Calculated properties

r2SCAN+rVV10 predicts that an isolated N2 molecule on a perfect, unsupported InSe monolayer (translocation transition state) (remark: bonds of the sheet break open) has a maximum guest harmonic frequency in the rigid-sheet approximation of 2207 cm⁻¹, a guest harmonic frequency ω (mode 2 in descending order, sheet held rigid) of 387 cm⁻¹, a 3rd highest harmonic vibrational frequency of the guest (sheet fixed) of 274 cm⁻¹ and a guest harmonic frequency ω (4th highest mode, fixed sheet) of 107 cm⁻¹. r2SCAN+rVV10 gives one Cl atom on free-standing monolayer h-BN with a four-atom hole (one B and its three neighbours) (where it lands) (remark: within the noise) a 3rd highest harmonic vibrational frequency of the guest (sheet fixed) of 99 cm⁻¹.